Calculated properties

r2SCAN+rVV10 gives R-3m YOF(0001) on P4/mmm TiAl(001) (remark: this method missed its lab check) a static permittivity of the film along the normal of 11.3.

r2SCAN+rVV10 with HSE06 band edges predicts that R-3c Ga$_2$O$_3$(01-12) on top of F-43m LiZnN(110) has a valence offset (film less substrate) of -2.38 eV and a conduction offset (film less substrate) of 0.36 eV.

r2SCAN+rVV10 gives Pm-3m AuZn(111) on Cmcm DyCl$_3$(010) (remark: this method failed a lab check: work of separation) a work of separation of 0.34 J/m².

HSE06 with spin–orbit coupling predicts that the interface of CdS$_{0.125}$Se$_{0.875}$ with Hg$_{0.1875}$Cd$_{0.8125}$Se, pseudomorphic on GaSb(001) has an electron barrier from the first layer into the second of -0.242 eV, a hole barrier from the first layer into the second of -0.155 eV, a theoretical first layer's gap of 1.432 eV and a theoretical second layer's gap of 1.035 eV.